First-principles data

With r²SCAN, we obtain for Ru3ScC [Pm-3m] (r2SCAN structure) a ⟨vF⟩ of 5.05 ×10⁵ m/s.
Calculations on LuCuSn [P63mc] (r2SCAN structure) with PBEsol yield a ⟨vF⟩ of 6.29 ×10⁵ m/s.
With r²SCAN + SOC, we obtain for PtLaGe [I4_1md] (r2SCAN structure) a ⟨vF⟩ of 4.05 ×10⁵ m/s.
With r²SCAN + SOC, we obtain for Pd4SrB [Pnma] (r2SCAN structure, axes b < a < c) a ⟨vF⟩ of 5.18 ×10⁵ m/s.
With r²SCAN, we obtain for Ga2NiCa [Cmcm] (r2SCAN structure, axes a < c < b) a ⟨vF⟩ of 6.55 ×10⁵ m/s.
With PBEsol, we obtain for Au5Rb [P6/mmm] (r2SCAN structure) a ⟨vF⟩ of 9.60 ×10⁵ m/s.
Calculations on Ru5Si3 [Pbam] (r2SCAN structure, axes c < a < b) with r²SCAN + SOC yield a ⟨vF⟩ of 2.86 ×10⁵ m/s.
With HSE06, we obtain for CeCo4B4-type Rh4LuB4 (r2SCAN structure) a ⟨vF⟩ of 4.67 ×10⁵ m/s.
With LAK, we obtain for CoMoB [Pnma] (r2SCAN structure, axes b < a < c) a ⟨vF⟩ of 2.82 ×10⁵ m/s.
With HSE06, we obtain for Al2PtHf6 [P-62m] (r2SCAN structure) a ⟨vF⟩ of 5.32 ×10⁵ m/s.
With LAK, we obtain for Sn4Hf5 [P6_3/mcm] (r2SCAN structure) a ⟨vF⟩ of 4.70 ×10⁵ m/s.
Calculations on Nb3Rh [Pm-3n] (r2SCAN structure) with LAK yield a ⟨vF⟩ of 4.90 ×10⁵ m/s.
Calculations on Ga2MgSc2 [P4/mbm] (r2SCAN structure) with r²SCAN + SOC yield a ⟨vF⟩ of 3.97 ×10⁵ m/s.
With HSE06, we obtain for Ti2GeC MAX phase [P63/mmc] (r2SCAN structure) a ⟨vF⟩ of 6.79 ×10⁵ m/s.
With r²SCAN, we obtain for V2C [Pbcn] (r2SCAN structure, axes a < c < b) a ⟨vF⟩ of 2.52 ×10⁵ m/s.
Calculations on Hg7K2 [P-3m1] (r2SCAN structure) with PBEsol yield a ⟨vF⟩ of 7.74 ×10⁵ m/s.
With PBEsol, we obtain for Al2Ni6Y3 [Im-3m] (r2SCAN structure) a ⟨vF⟩ of 2.57 ×10⁵ m/s.
With HSE06, we obtain for Sn5Rh6B2 [P-62m] (r2SCAN structure) a ⟨vF⟩ of 6.81 ×10⁵ m/s.
Calculations on Pb3NiLu5 [P6_3/mcm] (r2SCAN structure) with LAK yield a ⟨vF⟩ of 3.60 ×10⁵ m/s.
With r²SCAN + SOC, we obtain for Ni2La3B2N3 [I4/mmm] (r2SCAN structure) a ⟨vF⟩ of 5.35 ×10⁵ m/s.
With r²SCAN + SOC, we obtain for Nb4N5 [I4/m] (r2SCAN structure) a ⟨vF⟩ of 7.88 ×10⁵ m/s.
With LAK, we obtain for Cu8BaP4 [I4/m] (r2SCAN structure) a ⟨vF⟩ of 4.86 ×10⁵ m/s.
With HSE06, we obtain for B2 ScPt [Pm-3m] (r2SCAN structure) (remark: the lattice has imaginary phonons at 295 K in one or more functionals) a ⟨vF⟩ of 10.1 ×10⁵ m/s.
With r²SCAN, we obtain for Al12Mo [Im-3] (r2SCAN structure) a ⟨vF⟩ of 6.25 ×10⁵ m/s.